Calculated properties

MgGeF<sub>4</sub> (space group C2, No. 5) by r2SCAN+rVV10 => rms displacement at 298 K (F, a) 0.138 Å, rms displacement at 298 K (F, b) 0.134 Å, rms displacement at 298 K (F, c) 0.133 Å
Ba<sub>2</sub>AlTe<sub>4</sub> (space group P2<sub>1</sub>/m, No. 11), conduction electrons by r2SCAN+SOC (remark: The undoped crystal's own electrons and holes change the coefficient by 10 μV/K or more up to 10²¹ per cm³ at 300 K, up to 10²¹ at 600 K and up to 10²¹ at 900 K, and the second set's often at heavier doping and lower temperature too. Those values, of which some even have their sign reversed, hang on the overlap, and on giving electrons and holes the same relaxation time. r2SCAN can close a real gap. HSE06 gives these bands no gap) => Seebeck coefficient at 600 K (doping 1e+20 per cm³) 0 μV/K
Cs<sub>2</sub>AuVS<sub>4</sub> (space group Fddd, No. 70) by r2SCAN+rVV10 => quadrupole coupling size (Au) 182 MHz, highest NQR line (Au) 91.2 MHz
CrRh<sub>4</sub>Pt (space group Pmmm, No. 47) by r²SCAN => field gradient Vzz (Pt) -3.65 ×10²¹ V/m², field gradient's asymmetry (Pt) 0.17
HfMnSb (space group Pnma, No. 62) by r²SCAN => Curie Weiss temperature -100 K
UOs<sub>3</sub>B<sub>2</sub> (space group P6/mmm, No. 191) by r²SCAN => field gradient Vzz (Os) -11.9 ×10²¹ V/m², field gradient's asymmetry (Os) 0.77, quadrupole coupling size (Os) 247 MHz, highest NQR line (Os) 135 MHz, field gradient Vzz (B) -0.02 ×10²¹ V/m²
Y(CN<sub>2</sub>)F (space group P2<sub>1</sub>/m, No. 11), N-on-F antisite by r2SCAN with HSE06 band edges => transition level above valence band (+2/+1) 0.16 eV
MnFeGa (space group I4mm, No. 107) by r2SCAN+SOC => orbital moments (spins along c, Mn) 0.012 μB, orbital moments (spins along c, Fe) 0.059 μB, orbital moments (spins along c, Ga) -0.003 μB, orbital moments (spins along a, Mn) 0.008 μB, orbital moments (spins along a, Fe) 0.074 μB, orbital moments (spins along a, Ga) -0.002 μB
BaAu<sub>2</sub>SnS<sub>4</sub> (space group C222<sub>1</sub>, No. 20), hole-type charge carriers by r2SCAN+SOC (remark: The undoped crystal's own electrons and holes change the coefficient by 10 μV/K or more up to 10¹⁸ per cm³ at 900 K, and the second set's often at heavier doping and lower temperature too. Those values hang on the gap, and on giving electrons and holes the same relaxation time. r2SCAN usually makes a gap too narrow. HSE06 gives these bands a gap of 1.40 eV) => Seebeck coefficient at 300 K (doping 1e+21 per cm³) 18 μV/K
Ni<sub>2</sub>Pd<sub>6</sub>Pt (space group C2/m, No. 12) by r2SCAN+SOC => magnetic anisotropy constant 0.15 MJ/m³, magnetic anisotropy energy 0.059 meV per magnetic atom
BeP<sub>2</sub> (beryllium diphosphide) (space group P4<sub>1</sub>2<sub>1</sub>2, No. 92) by HSE06+SOC => undoped Seebeck coefficient (900 K) -46 μV/K
LaAgTeS (space group R-3m, No. 166), conduction electrons by HSE06+SOC => Seebeck coefficient at 600 K (doping 1e+18 per cm³) -660 μV/K, Seebeck coefficient at 600 K (doping 1e+19 per cm³) -462 μV/K, Seebeck coefficient at 600 K (doping 1e+20 per cm³) -266 μV/K, Seebeck coefficient at 600 K (doping 1e+21 per cm³) -104 μV/K
Ba<sub>3</sub>TiIr<sub>2</sub>O<sub>9</sub> (space group P6<sub>3</sub>/mmc, No. 194) by r²SCAN => field gradient Vzz (Ir) 8.69 ×10²¹ V/m², field gradient's asymmetry (Ir) 0.00
Pb<sub>2</sub>Bi<sub>2</sub>Se<sub>5</sub> (space group P-3m1, No. 164), conduction electrons by HSE06+SOC => Seebeck coefficient at 900 K (doping 1e+18 per cm³) 11 μV/K
Cs<sub>3</sub>Ca<sub>2</sub>Cl<sub>6</sub> (space group I4/mmm, No. 139) by r2SCAN+rVV10 => electron mass (in the ab plane) 2.6 m_e, electron mass (along c) 5.6 m_e
Zr<sub>4</sub>V<sub>3</sub>Mn<sub>5</sub> (space group Amm2, No. 38) by r²SCAN => elastic constant (C13) 42.0 GPa, elastic constant (C23) 35.8 GPa
Cu2HgGeTe2Se2 (space group C2) by r2SCAN+rVV10 => rms displacement at 298 K (Se, a) 0.105 Å, rms displacement at 298 K (Se, b) 0.110 Å, rms displacement at 298 K (Se, c) 0.109 Å
ordered Ba<sub>0.5</sub>Sr<sub>1.5</sub>Si (space group Pmc2<sub>1</sub>, No. 26), hole-type charge carriers by HSE06+SOC => Seebeck coefficient at 300 K (doping 1e+21 per cm³) 48 μV/K
ordered Cs<sub>0.5</sub>Rb<sub>0.5</sub>Au (space group Amm2, No. 38) by r2SCAN shifted to the HSE06 gap => calculated onset above band gap 0.10 eV, onset of direct absorption at 10 per μm 1.43 eV
Ba2Sn (space group Pnma), electrons by HSE06+SOC => highest power factor over relaxation time (600 K) 12 ×10¹⁰ W/(m K² s), highest power factor over relaxation time (900 K) 21 ×10¹⁰ W/(m K² s)
Sc2ZrTiO (space group P4/mmm) by r2SCAN+SOC => magnetic anisotropy constant -0.068 MJ/m³, magnetic anisotropy energy -0.037 meV per magnetic atom
Mn<sub>2</sub>Ni<sub>2</sub>IrPtAl<sub>2</sub> (space group P-4m2, No. 115) by r2SCAN+SOC => magnetic anisotropy constant -0.49 MJ/m³, magnetic anisotropy energy -0.081 meV per magnetic atom
CrTi<sub>3</sub>Te<sub>6</sub> (space group R-3, No. 148) by r2SCAN+SOC => orbital moments (spins along c, Cr) 0.001 μB, orbital moments (spins along c, Te) 0.014 μB, orbital moments (spins along a, Te) 0.017 μB
PbAs<sub>2</sub>O<sub>6</sub> (space group P-31m, No. 162), Mo-for-As substitution by r2SCAN with HSE06 band edges => unpaired electrons (charge -1) 2
RuPtAg (space group P4/nmm) by r²SCAN => quadrupole coupling size (Ru) 7.01 MHz, highest NQR line (Ru) 2.10 MHz, field gradient Vzz (Pt) 10.1 ×10²¹ V/m², field gradient's asymmetry (Pt) 0.00
La<sub>3</sub>RhAuO (space group P2<sub>1</sub>/m, No. 11), 197Au nuclear gamma resonance (NGR) spectrum by r²SCAN => quadrupole splitting (Au) 1.35 mm/s, field gradient Vzz (Au) 12.5 ×10²¹ V/m², field gradient's asymmetry (Au) 0.36
CaCoPt<sub>2</sub>Si<sub>2</sub> (space group Cmmm, No. 65) by r²SCAN => field gradient Vzz (Pt) -12.8 ×10²¹ V/m², field gradient's asymmetry (Pt) 0.09
Fe<sub>2</sub>AlSi (space group P4/mmm, No. 123) by r²SCAN => colour CIELAB (a*) -3
MgCd<sub>2</sub>ZnO<sub>4</sub> (space group Imma, No. 74), Li-for-Cd substitution, 4a (0, 0, 0), allowed μ<sub>i</sub> giving the lowest defect ΔH<sub>f</sub> by r2SCAN with HSE06 band edges (remark: further charges may be stable) => formation energy with Fermi level in mid gap 0.56 eV
Ta6VMn5 (space group Cmmm) by r2SCAN+SOC => magnetic anisotropy constant 0.038 MJ/m³, magnetic anisotropy energy 0.041 meV per magnetic atom
NbCrB<sub>4</sub> (space group P6/mmm, No. 191) by r²SCAN => width of hyperbolic range 0.00 eV
orthorhombic Sb2Se3 (space group Pnma), Br on Se's site, site 4c at 0.24 0.25 0.23 by HSE (remark: The perfect crystal gains by a distortion that a defect or a carrier set off in another calculation, so it is probably unstable at 0 K, and these numbers are for the undistorted form) => transition level above valence band (+1/-1) 0.58 eV, transition level below conduction band (+1/-1) 0.30 eV